Calculated properties

At the r2SCAN meta-GGA level, a neutral vacant Sr site in strontium platinum gold nitride (Sr2PtAuN) (space group No. 123) (30-atom cell) shows a density of states within about 0.4 eV of the Fermi level of 0.401 states/eV per atom.
According to BEEF-vdW, Ga-site Al (site 3 of 3) in Ca2Cu3ZnGa4 intermetallic (space group No. 115) (1 in 16) has a density of states within about 0.4 eV of the Fermi level of 0.421 states/eV per atom.
According to DFT-LDA, tin germanide (Sn3Ge2) (space group No. 8) has a density of states within about 0.4 eV of the Fermi level of 0.449 states/eV per atom, a shear modulus (Hill average) of 30.34 GPa, a Young's modulus (Hill average) of 78.58 GPa and a Poisson's ratio (Hill average) of 0.295.
At the MS-B86bl level, Ti-site Mo in Ti2AlC MAX phase (space group No. 194) (1 in 16) shows a density of states within about 0.4 eV of the Fermi level of 0.386 states/eV per atom.
At the MS1 level, titanium cobalt palladium arsenide (Ti3Co2Pd2As4) (space group No. 6) shows a density of states within about 0.4 eV of the Fermi level of 0.604 states/eV per atom.
According to DFT-LDA, hafnium copper silicide (Hf3Cu4Si4) (space group No. 12) has a density of states within about 0.4 eV of the Fermi level of 0.397 states/eV per atom.
According to rVV10, As substituting for S (site 5 of 8) in MoV3S8 (space group P1) (1 in 16) has a density of states within about 0.4 eV of the Fermi level of 0.570 states/eV per atom, a spin polarisation near the Fermi level of 0.91 %, a net spin moment of the cell of 3.628 μB and a largest spin moment on one atom of 0.855 μB.
According to r2SCAN meta-GGA, Ru substituting for In in InBi (space group P4/nmm) (1 in 16) has a density of states within about 0.4 eV of the Fermi level of 0.408 states/eV per atom.
At the HSE06 hybrid DFT level, titanium tantalum niobium carbide (TiTa3Nb2C3) (space group No. 156) shows a density of states within about 0.4 eV of the Fermi level of 0.341 states/eV per atom.
At the GGA-PBEsol level, Bi substituting for Te in NbMoSe2Te2 (space group P-6m2) (1 in 8) (remark: doubtful: the cells may differ in a second way, such as a distortion that only some of them made, so their differences needn't come from the stated change) shows a density of states within about 0.4 eV of the Fermi level of 0.602 states/eV per atom.
At the r2SCAN+rVV10 level, a neutral Ir-on-Nb antisite (12-fold site) in Nb4Ru5Ir (space group P-1) (30-atom cell) shows a density of states within about 0.4 eV of the Fermi level of 0.647 states/eV per atom.
According to GGA-PBEsol, Y8GaGe3Te4 (space group No. 166) has a density of states within about 0.4 eV of the Fermi level of 0.435 states/eV per atom.
At the r2SCAN+D3(BJ) level, a neutral Y vacancy (site 1 of 2) in CaY2ZrP4 (space group P2/m) (32-atom cell) shows a density of states within about 0.4 eV of the Fermi level of 0.320 states/eV per atom.
According to HISS, Sn-site Al in NiSn4 intermetallic (space group No. 125) (6.25% Al) (remark: doubtful: this method may have relaxed the cell to another structure than the given one) has a density of states within about 0.4 eV of the Fermi level of 0.328 states/eV per atom.
At the r2SCAN meta-GGA level, Ni substituting for Pd (site 1 of 3) in PtPd5Ag4 (space group P4/mmm) (1 in 20) (remark: doubtful: the cells may be in different spin or electronic states, so their differences needn't come from the stated change) shows a density of states within about 0.4 eV of the Fermi level of 0.712 states/eV per atom, a spin polarisation near the Fermi level of -15.44 % and a net spin moment of the cell of 3.838 μB.
At the HISS level, Ir-site Se in rutile-type IrO2 (6.25% Se) shows a density of states within about 0.4 eV of the Fermi level of 0.202 states/eV per atom.